Simulation summary

B3LYP gives GaB7N8 in Imm2 a calculated band gap of 2.87 eV. GGA-PBEsol gives ordered Zr0.5Ti0.5N in R-3m (uniaxial strain ∥ [11-20]: -3.6%) a calculated band gap of 0.00 eV. HSE06@PBE predicts that K2TeBr3I3 in R3m has a calculated band gap of 2.06 eV. GW (G0W0@PBE) gives the gallium aluminum arsenide Ga2AlAs3 in P3m1 a calculated band gap of 1.19 eV. PW91 predicts that CuLaOS in P4/nmm (+1.5% biaxial strain in (110), no Poisson relaxation) has a calculated band gap of 1.77 eV. Experimentally, unstrained CuLaOS (tetragonal, P4/nmm) has a band gap of 3.14 eV (direct). LDA gives PtTiSe2Te2 in P3m1 (biaxial ε∥ = +0.75%, (0001) plane) a calculated band gap of 0.00 eV. GGA-PBE gives the lead cadmium fluoride PbCdF4 in P4/mmm (uniaxially strained by +3% along [110], zero transverse strain) a calculated band gap of 2.84 eV. GGA-PBEsol gives wurtzite MgTe in P63mc a calculated band gap of 2.26 eV. Experiment gives it a band gap of 3.49 eV (β, wurtzite, direct).